Simulation summary

- Ti3AuAl2 in P4/mmm, (110) slab, 4.0 Å thin film: r²SCAN E_surf 1.79 J/m2
- GaSn2Bi in I-42d, (110) slab, 9.1 Å thin film: GGA-PBEsol calculated VBM–CBM gap 0.00 eV
- YPtSi2 in P21/m, neutral Si vacancy (4-fold site), 32-atom cell, from the pure elements: SCAN+rVV10 (remark: doubtful: it includes the strain energy of another functional's geometry) energy of formation 2.01 eV
- rhombohedral potassium niobate, As at the O position, 1/21 substitution: r²SCAN net μ_spin per cell 1 Bohr magnetons, largest local spin magnetic moment μ_spin 0.450 Bohr magnetons
- VPt6Pd in P4/mmm: GGA-PBEsol density of states N(E) averaged over approximately E_F ± 0.4 eV 1.062 states/eV per atom
- Ta3V3Rh2 in R32, (10-10) slab, 8.0 Å thin film: optB88-vdW work function 3.85 eV
- beta-silicon nitride: r²SCAN harmonic average of the effective mass of holes over crystal directions 0.997 m₀
- Ba4Sr8Mg3In in I4mm: LDA (remark: doubtful: it includes the strain energy of another functional's geometry) mixing energy relative to BaSr2Mg and BaSr2In in the P4mm structure -10.10 meV per atom